First-principles data

We ran HSE06 on Sr on La's site next to Sr on La's site in rhombohedral LaAlO3 [R-3c] (in its lowest form at each charge) (remark: rough, as the host's stress is far from linear; the pair may not be bound; depends on the cell's size; not checked against measurements) and found that its pressure coefficient of ε(0/-2) − EV is -14 meV/GPa and its ∂(E_CBM − ε(0/-2))/∂P is 5 meV/GPa.